With DFT-PBEsol, we obtain for the band of the antisymmetric stretch of H bonded to two Si (one mode per cell) at the reacting site after the step SiH2Cl* → SiH* + HCl(g) (at two bonded surface atoms (Ge-SiH2Cl and Ge-H)) on otherwise hydrogen-terminated Si(110) surface (supercell cross-section 1.3 nm²) (remark: the product may have lower forms) a harmonic wavenumber of 1587 cm-1.